| crystal | system | theory | remark | result |
|---|---|---|---|---|
| clean a-Al2O3 surface | reaction Ru(EtCp)2 → Ru(EtCp)* + EtCp* (Ru(EtCp)2 = bis(ethylcyclopentadienyl)ruthenium), 1.11 nm² surface unit cell | r²SCAN+rVV10 | this method missed its lab check on barriers; includes a rearrangement of the surface; one patch of a glass that a learned potential made; the saddle covers only part of the step | E_TS − E_IS, with the adsorbed state as initial state (IS) 2.25 eV |
| SiO2 glass with six Si atoms per OH group (represented by Si36O75H6) | reaction Si-O + HF → Si-F + H-O of one molecule with one Si-O bond, one bond chosen as representative, 1.62 Å long, coordination 4 O at the attacked Si and 2 Si at the leaving O, angle at that O 131° | r²SCAN+rVV10 | the glass is a bond-switching model | calculated E_g(Γ) before the molecule arrives 6.12 eV; calculated supercell band gap at Γ with the unreacted molecule nearby 6.17 eV |